First-principles data

Q: What does G0W0 with the Wannier-Mott model (from r²SCAN) give for arsenic monoselenide [P2_1/c] (remark: with the binding by the Wannier-Mott model)?
A: The lowest direct exciton energy (G0W0+BSE) is 1.98 eV.

Q: What does r2SCAN give for an isolated Zn solute atom in Ir16ZnSi15 [Cm] (remark: with the Zn on Ir)?
A: The dopant heat of solution ΔH_sol is 0.25 eV, the dissolution energy per dopant atom at saturation is 0.40 eV, the solute misfit volume ΔV is 2.1 Å3 and the dopant–vacancy binding energy is -0.35 eV.

Task: estimate the r²SCAN+rVV10 result for InTaS2 [P-6m2].
Answer: density 7.50 g/cc, energy relative to the most stable decomposition products 37 meV/atom, E_coh per atom 5.27 eV atom⁻¹ and N(EF) 0.33 per eV per atom

Q: What does r2SCAN give for HfPt12Pb3 [P4/mmm]?
A: The volume per atom is 17 Å³ per atom.

Task: estimate the r2SCAN result for ilmenite-type zinc metasilicate.
Answer: density 5.24 g/cc, energy relative to the most stable decomposition products 115 meV/atom and E_coh per atom 5.31 eV atom⁻¹
Experimentally, ZnSiO3 (R-3) has a density of 5.253 g/cm³ (ilmenite, X-ray density, powder X-ray diffraction).

Q: What does r²SCAN+U+rVV10 give for the (001) surface of NiUO4 [Imma]?
A: The E_vac − E_CBM (semilocal DFT) is 5.18 eV and the ionization potential (semilocal DFT) is 6.95 eV.

Q: What does r2SCAN give for Fe14CoGe [Cmmm]?
A: The net magnetization is 2.4 μB/atom.

Q: What does r2SCAN give for the (001) surface of Ga2AlAsSe3 [Cm] (remark: may be polar)?
A: The γ_surf is 0.6 J/m².

Q: What does r2SCAN give for Au2BiSb3 [R-3]?
A: The bulk elastic modulus is 78 GPa.

Q: What does r2SCAN give for CdAlAsTe [R3m]?
A: The G-modulus is 26 GPa and the Young modulus is 66 GPa.

Task: estimate the r2SCAN result for Hf5MnZn4(001) [P4/mmm] (remark: on the Hf side of (001), next to Hf).
Answer: kinetic barrier to dissociation of surface-bound H2 with the r2SCAN meta-GGA 0.20 eV, r2SCAN H2(g) dissociative chemisorption barrier 0.009 eV, H2 dissociated-state energy with the fragments next to each other (r2SCAN meta-GGA) -1.43 eV and r²SCAN transition state energy for dissociative chemisorption of H2 0.01 eV

Q: What does r²SCAN+U give for Lu16Cu15MoO48 [P-1]?
A: The formation enthalpy is -2.3 eV atom⁻¹.

Task: estimate the r2SCAN result for USi2 [I41/amd].
Answer: formation enthalpy -0.4 eV atom⁻¹
In the lab, it shows a formation enthalpy of -129.7 kJ/mol (tetragonal, 298 K).

Task: estimate the r2SCAN result for the (101) surface of Mg4PdGa [I422].
Answer: γ_surf 0.9 J/m²

Task: estimate the TASK result for LaAgF4 [P-6].
Answer: calculated band gap 4.6 eV

Task: estimate the r2SCAN result for the (001) surface of scheelite-type PbWO4 [I41/a] (on: cation).
Answer: H2O adsorption energy (ΔE_ads) at a cationic metal or metalloid center -0.61 eV

Task: estimate the r2SCAN result for Ta4BeB3(211) [Amm2].
Answer: γ_surf 3.5 J/m²

Q: What does r2SCAN give for a dilute C solute in HfTi3N4 [Cmmm]?
A: The E_sol(C_N) is -1.36 eV, the enthalpy of solution of C substituting for N at the solubility limit is 0.16 eV and the ΔV per C-for-N substitution is 1.3 Å3.

Q: What does HSE06 give for AgRu(SO4)2 [C2/m]?
A: The calculated lowest direct bandgap is 2.39 eV and the calculated electronic band gap Eg with SOC included is 2.38 eV.

Q: What does BEEF-vdW give for Sr2Pt7Ga12 [P-6]?
A: The density is 10.15 g/cc, the energy relative to the most stable decomposition products is 17 meV/atom and the N(EF) is 0.32 per eV per atom.

Task: estimate the r2SCAN result for W2Si [I4/mcm].
Answer: bulk elastic modulus 299 GPa

Task: estimate the HSE06 result for Bi3SbO7 [P-1].
Answer: formation enthalpy -1.2 eV atom⁻¹

Q: What does r2SCAN give for Sr2La8ZrSi5O26 [P1]?
A: The density is 5.28 g/cc, the energy relative to the most stable decomposition products is 46 meV/atom and the E_coh per atom is 6.83 eV atom⁻¹.

Q: What does HSE06 give for Ca3AsN [Pnma]?
A: The calculated band gap is 1.7 eV.